First-principles data

Compound; Space group; System; Method; Remark; Result
O vacancy near the o-Hf0.5Zr0.5O2(100)/a-Al2O3 interface; -; distance to interface 1 = 0.7 Å, in a-Al2O3, nearest neighbors 2 × Al, 1 × Hf; TASK; "one site in one model; a lower structure may be missing; the same calculation in HSE06 missed its lab check"; defect effective U parameter centered on charge state +1 0.47 eV
wurtzite GaN; P63mc; interstitial Ir, charge -1, atom: Ir with 3 N at 2.10 to 2.49 Å and 5 Ga at 2.19 to 2.54 Å, part of the defect; r²SCAN; -; QTAIM atomic charge of Ir in the ground state -0.48 e
pre-reaction complex of the gas-phase protolysis RhF6 + CH3C(O)OH → Rh(CH3C(O)O)F5 + HF; -; quartet state; ωB97X-D3(BJ); -; "molar entropy at 298 K and 1 bar referenced to the isolated reactants -134.9 J/(mol K); Hirshfeld charge of the first reactant fragment -0.48 e; total spin population on the atoms of the first reactant 2.00"
Re_3/TaC(100) (clean surface); -; unreacted with the surface; PBEsol; the same calculation in r2SCAN+rVV10 missed its lab check; heaped or upright form energy, taken relative to the flat-lying form 2.82 eV
the reaction Ru(PhEt)(chd)* + O* → Ru(chd)* + cyclo[C(CH2CH3)CH(O)CHCHCHCH]* on Ru(10-11); -; PhEt: ethylbenzene, chd: 1,3-cyclohexadiene; harmonic transition-state theory on RPBE//rev-vdW-DF2; "an adsorbate's ring lies on the surface, and has nearly left its metal; a lower path, on which other bonds change too, may exist; only an estimate, as no saddle converged"; log10(k_rev/s⁻¹) at 300 °C, per site at unit coverages -5.9
suspended 6-cation-layer-thick TiO2 membrane cut parallel to the (101) plane of anatase (I41/amd); -; 2×1 in-plane supercell, bare slab, 2 Y replacing Ti plus 1 O vacancy in a 39 Å² cell, dopants in the topmost cation layer; one-shot HSE06 on r²SCAN+rVV10 orbitals and geometries; the same calculation in r2SCAN+rVV10 missed its lab check; segregation energy relative to the middle of the film (negative = favorable) -0.362 eV per Y
the aqueous cleavage of the Sn-O bond of Sn(OH)3-OSn(OH)3 (a cluster model of SnO2) by HF2⁻; -; 6 further explicit waters, etchant at 1 mol/L, an alternative to the lowest path found, a path on which the metal first binds the new group; ωB97M-V/C-PCM//B3LYP-D4; "this method missed its lab check; the metal has fewer neighbors than in many solids, so may react far more easily than its film; the metal may hold too few waters; ωB97M-V's barriers on metals are below measured ones; forms with a further bridge, which can be much lower, were left out"; largest free energy barrier at 25 °C measured from the reactants or any preceding minimum 64.6 kJ/mol
gaseous ZnEt2(py); -; name: diethyl(pyridine)zinc; binary-encounter-Bethe (BEB) theory on G0W0 levels//ωB97X-D3(BJ); not checked against measurements; "σ_ion (total, electron impact, 50 eV) 26.6 Å²; σ_ion (total, electron impact, 70 eV) 28.4 Å²; σ_ion (total, electron impact, 100 eV) 27.9 Å²; σ_ion (total, electron impact, 200 eV) 22.9 Å²; σ_ion (total, electron impact, 500 eV) 13.9 Å²; σ_ion (total, electron impact, 1000 eV) 8.63 Å²"
MoN; Pnma; Sc migration by the vacancy mechanism, on Mo's site, paired with a vacancy of Mo, axes b < c < a; optB86b-vdW on r²SCAN geometries; "not checked against measurements; the perfect host can distort, which makes this less sure; a structure wasn't relaxed in its final electronic state"; solute–vacancy binding enthalpy at 0 K (positive when the pair is bound) 0.35 eV
clean 4H-SiC(11-20) surface; -; "C atom (bonded to H and 2 C; one of 2 alike) of intact adsorbed pyridine, coverage = 0.93/nm2"; HSE06 ΔSCF on r²SCAN+rVV10 geometries; -; "binding energy E_b of the carbon 1s level with respect to the vacuum level of the surface without adsorbates (calibrated to one measured line) 289.23 eV; C 1s BE shift from the substrate signal 1.33 eV"
bare anatase TiO2(101); -; "O atom (bonded to C; one of 4 alike) of intact adsorbed W(CO)6, coverage 0.86 per nm²"; r²SCAN+rVV10; -; "bonded O–C distance 1.14 Å; height relative to the topmost heavy atom of the surface before adsorption 1.6 Å"
polar orthorhombic (Pca21) ZrO2 with Se on 1.56% of the anion sites; -; unstressed, Zr32O63Se simulation cell, uniform polarization switching through a tetragonal intermediate structure; r²SCAN+rVV10; the tetragonal structure is distorted; "volume per cation site (TS) 34.71 Å^3; calculated energy band gap (at the transition state) 3.53 eV"
the reaction Si2H6* → 2 SiH3* on Si-terminated Mo3Si(110) precovered with 3.0 CO per nm²; -; 1.35 nm² cell; rev-vdW-DF2; -; "Si···Si distance in the TS, breaking bond 3.27 Å; imaginary frequency of the transition state (magnitude, rigid slab) 112 1/cm; q_Bader(ads) at the TS -0.35 e; ΔE_ZPE‡ for the forward reaction 0.00 eV"
indium gallium zinc oxide (InGaZnO4); P2/m, no. 10; zinc–tungsten complex (Zn_Ga–W_In), Ga and Zn ordered in rows, charge 0, spin 1, on the In site with 6 O at a mean 2.19 Å, about Cs symmetry, nucleus: Ga with 5 O at 1.86 to 2.16 Å, 3.6 Å from the atom with the most spin; PBEsol on HSE06 geometries; "sensitive to the k-mesh; rough, as it's sensitive to the k-mesh; the isotropic part lacks core polarization"; "⁶⁹Ga isotropic hyperfine coupling 3.57 MHz; anisotropic part (A∥ − a_iso)/2 of the ⁶⁹Ga hyperfine interaction 0.50 MHz"
amorphous In-Zn-O with In:Zn = 1:3; -; O atom (bonded to 1 In and 3 Zn at 1.95 to 2.13 Å), non-defective cell, melt-quench realization 6; LAK on r²SCAN geometries; "such values missed their lab check; a learned potential made the glass"; ¹⁷O quadrupole coupling constant (C_Q) -1.70 MHz
elementary step O3* → O2* + O* on PF3-covered Ir(111) with 2.9 preadsorbed PF3 per nm²; -; periodic surface cell of 1.03 square nanometres; r²SCAN+rVV10//rev-vdW-DF2; "not checked against measurements; a stray imaginary mode, so a lower structure may lie near; an adsorbed state may be short-lived; it may split as it lands"; reaction energy with each species adsorbed separately -2.18 eV
alpha-quartz germanium(IV) oxide; P3121, no. 152; hydrogen–hafnium complex (H_i–Hf_Ge), lowest-energy configuration for each charge state; r²SCAN; not checked against measurements; "lowest principal elastic dipole moment at charge +1 and E_F = E_v (positive sign: defect expands the lattice) 0.5 eV; intermediate principal double-force moment of the defect (elastic dipole, positive = expansive), charge +1, Fermi level at the top of the valence band 3.4 eV; P_max(q = +1, E_F = E_VBM), largest eigenvalue of the elastic dipole tensor (positive = expansion) 6.6 eV"
a single Co adatom at an A step (with a square microfacet) of Mg(0001); -; -; PBEsol; the adatom is metastable, as it's lower once it enters or rearranges the surface; energy change for attachment to the step from the lower terrace, relative to the terrace site -1.068 eV
gas-phase dissociative electron attachment e⁻ + YH(NEtMe)2 → Y(NEtMe)2 + H⁻; -; -; B2GP-PLYP-D3(BJ)//ωB97X-D3(BJ); not checked against measurements; thermochemical threshold at 0 K 2.47 eV
substrate-free TiO2 film (tetragonal rutile, P42/mnm) with (110) orientation and 6 layers of cations; -; unpassivated slab, 2×1 in-plane supercell, 1 Mg in place of Ti and 1 missing O per 38 Å², dopants in the second cation plane; r²SCAN+rVV10; not checked against measurements; "average ECN of Mg 6.0; average length of the bonds formed by magnesium 2.043 Å; average Bader effective charge of Mg 1.69 e; separation of the closest Mg–V_O pair 4.13 Å; mean bond-vector change far from the dopant atoms 0.03 Å"
second transition state for Sc–N bond cleavage by aqueous F⁻ in the ScN cluster model Sc(OH)F(H2O)-NHSc(OH)2(H2O); -; "3 further explicit waters, etchant at 1 mol/L, a path on which the metal first binds the new group; at this point: Sc-N breaks and H transfer"; B3LYP-D4/C-PCM; -; "Sc–N(leaving group) distance 2.805 Å; imaginary frequency (absolute value) 134 1/cm"
Ti(CH3)Cl3* dissociation into Ti(CH2)Cl3* and H* on Al-terminated Al3Ti(110) with 10.0 preadsorbed Cl atoms per nm²; -; periodic surface cell of 1.4 square nanometres; harmonic transition-state theory on rev-vdW-DF2; "this method missed its lab check on clean surfaces' barriers; the layer has a lower arrangement that the search missed; the surface itself rearranges; the layer rearranges into a higher form than its reference, and a lower one may exist; may include a further rebuilding of the surface; a lower path may have been missed; may be too fast, as any rise to the separated fragments isn't counted"; log10(s_r) at 300 °C, with s_r the reactive sticking coefficient without blocking by the layer -20.4
monoclinic (P21/c) HfO2 with Y on 12.5% of the cation sites and Mo on 6.25% of the cation sites; -; stress-free, one quasi-random Hf26Y4Mo2O64 cell; r²SCAN+rVV10; not checked against measurements; "shortest pseudocubic lattice parameter 5.118 Å; pseudocubic lattice parameter b_pc, with a_pc ≤ b_pc ≤ c_pc 5.213 Å; largest pseudocubic lattice parameter 5.269 Å"
2H-WSe2; P63/mmc; P on Se's site next to Re on W's site, 2H polytype, at the measured lattice, charge 0, atom: Se with 1 Re at 2.51 Å, 2 W at 2.52 to 2.53 Å and 1 P at 3.22 Å, 2.5 Å from the defect; r²SCAN; -; "QTAIM atomic charge of Se in the ground state -0.45 e; defect-induced change in the Bader charge on selenium 0.09 e"